Simulation summary

Crystal, Space group, Method, Result
Ge2 Ho1 Pd2, #139, r²SCAN, interband part of Im ε(ω) at a photon energy of 0.5 eV 35; interband part of Im ε(ω) at a photon energy of 0.75 eV 34; interband part of Im ε(ω) at a photon energy of 1 eV 25; interband part of Im ε(ω) at a photon energy of 1.25 eV 19; interband part of Im ε(ω) at a photon energy of 1.5 eV 14; interband part of Im ε(ω) at a photon energy of 2 eV 9.7
La1 Pd6 Sb4, #187, r²SCAN, interband part of Im ε(ω) at a photon energy of 0.5 eV 91; interband part of Im ε(ω) at a photon energy of 0.75 eV 66; interband part of Im ε(ω) at a photon energy of 1 eV 32; interband part of Im ε(ω) at a photon energy of 1.25 eV 24; interband part of Im ε(ω) at a photon energy of 1.5 eV 16; interband part of Im ε(ω) at a photon energy of 2 eV 13
Ge1 Ru2 Si1 Y1, #107, r²SCAN, interband part of Im ε(ω) at a photon energy of 3 eV 10; interband part of Im ε(ω) at a photon energy of 5 eV 8.8
Au1 Bi1 Ca2, #123, r²SCAN+rVV10, interband part of Im ε(ω) at a photon energy of 3 eV 6.8; interband part of Im ε(ω) at a photon energy of 5 eV 5.6
Ga1 Se1 Y2, #63, r²SCAN, interband part of Im ε(ω) at a photon energy of 0.5 eV 29; interband part of Im ε(ω) at a photon energy of 0.75 eV 30; interband part of Im ε(ω) at a photon energy of 1 eV 30; interband part of Im ε(ω) at a photon energy of 1.25 eV 18; interband part of Im ε(ω) at a photon energy of 1.5 eV 12; interband part of Im ε(ω) at a photon energy of 2 eV 10
Mg2Ru5SiP2, P4/mbm, r²SCAN, interband part of Im ε(ω) at a photon energy of 3 eV 12; interband part of Im ε(ω) at a photon energy of 5 eV 8.6
Hf4NiZn, P4/mcc, r²SCAN, interband part of Im ε(ω) at a photon energy of 0.5 eV 114; interband part of Im ε(ω) at a photon energy of 0.75 eV 65; interband part of Im ε(ω) at a photon energy of 1 eV 45; interband part of Im ε(ω) at a photon energy of 1.25 eV 28; interband part of Im ε(ω) at a photon energy of 1.5 eV 23; interband part of Im ε(ω) at a photon energy of 2 eV 17
Al1 La4 Pt1, #11, r²SCAN, interband part of Im ε(ω) at a photon energy of 3 eV 8.7; interband part of Im ε(ω) at a photon energy of 5 eV 6.6
Ag7 Ga2 Mg1 Sn2, #65, r²SCAN, interband part of Im ε(ω) at a photon energy of 0.5 eV 82; interband part of Im ε(ω) at a photon energy of 0.75 eV 51; interband part of Im ε(ω) at a photon energy of 1 eV 31; interband part of Im ε(ω) at a photon energy of 1.25 eV 27; interband part of Im ε(ω) at a photon energy of 1.5 eV 22; interband part of Im ε(ω) at a photon energy of 2 eV 16
Ga2 Nb1 Rh3, #123, r²SCAN, interband part of Im ε(ω) at a photon energy of 0.5 eV 18; interband part of Im ε(ω) at a photon energy of 0.75 eV 21; interband part of Im ε(ω) at a photon energy of 1 eV 25; interband part of Im ε(ω) at a photon energy of 1.25 eV 28; interband part of Im ε(ω) at a photon energy of 1.5 eV 27; interband part of Im ε(ω) at a photon energy of 2 eV 25
Ag2 Au1 Pd3, #11, r²SCAN, interband part of Im ε(ω) at a photon energy of 3 eV 10; interband part of Im ε(ω) at a photon energy of 5 eV 4.8
TlBa2CuO5 (Tl-1201), -, r²SCAN, interband part of Im ε(ω) at a photon energy of 3 eV 2.0; interband part of Im ε(ω) at a photon energy of 5 eV 2.3
In6 Ni1 Y1, #123, r²SCAN, interband part of Im ε(ω) at a photon energy of 0.5 eV 72; interband part of Im ε(ω) at a photon energy of 0.75 eV 57; interband part of Im ε(ω) at a photon energy of 1 eV 47; interband part of Im ε(ω) at a photon energy of 1.25 eV 33; interband part of Im ε(ω) at a photon energy of 1.5 eV 31; interband part of Im ε(ω) at a photon energy of 2 eV 34
Ti3CoAl2C, Fd-3m, r²SCAN, interband part of Im ε(ω) at a photon energy of 3 eV 14; interband part of Im ε(ω) at a photon energy of 5 eV 8.5
Cu2 In1 Mg8, #12, r²SCAN, interband part of Im ε(ω) at a photon energy of 3 eV 4.6; interband part of Im ε(ω) at a photon energy of 5 eV 1.3
B1 Mg1 Pt1 Rh2, #123, r²SCAN, interband part of Im ε(ω) at a photon energy of 3 eV 11; interband part of Im ε(ω) at a photon energy of 5 eV 4.9
Bi1 Ca2 Pd5 Zn2, #127, r²SCAN, interband part of Im ε(ω) at a photon energy of 3 eV 9.6; interband part of Im ε(ω) at a photon energy of 5 eV 5.6
Ir1 Mo1 Pt2, #25, r²SCAN, interband part of Im ε(ω) at a photon energy of 3 eV 25; interband part of Im ε(ω) at a photon energy of 5 eV 7.8
Fe1 Ir2 Ti1, #123, r²SCAN, interband part of Im ε(ω) at a photon energy of 0.5 eV 42; interband part of Im ε(ω) at a photon energy of 0.75 eV 50; interband part of Im ε(ω) at a photon energy of 1 eV 42; interband part of Im ε(ω) at a photon energy of 1.25 eV 30; interband part of Im ε(ω) at a photon energy of 1.5 eV 28; interband part of Im ε(ω) at a photon energy of 2 eV 31
Cu1 Mg1, #221, r²SCAN, interband part of Im ε(ω) at a photon energy of 3 eV 4.3; interband part of Im ε(ω) at a photon energy of 5 eV 3.2
YPd4Si2, P42/mnm, r²SCAN, interband part of Im ε(ω) at a photon energy of 3 eV 9.1; interband part of Im ε(ω) at a photon energy of 5 eV 6.9
Ba6 Br3 H1 Pd2, #12, r²SCAN+rVV10, interband part of Im ε(ω) at a photon energy of 3 eV 2.2; interband part of Im ε(ω) at a photon energy of 5 eV 3.8
In7 Mg2 Sr3, #166, r²SCAN, interband part of Im ε(ω) at a photon energy of 0.5 eV 103; interband part of Im ε(ω) at a photon energy of 0.75 eV 57; interband part of Im ε(ω) at a photon energy of 1 eV 37; interband part of Im ε(ω) at a photon energy of 1.25 eV 32; interband part of Im ε(ω) at a photon energy of 1.5 eV 24; interband part of Im ε(ω) at a photon energy of 2 eV 18
Ti2Co2Ga, P4/mbm, r²SCAN, interband part of Im ε(ω) at a photon energy of 3 eV 21; interband part of Im ε(ω) at a photon energy of 5 eV 9.4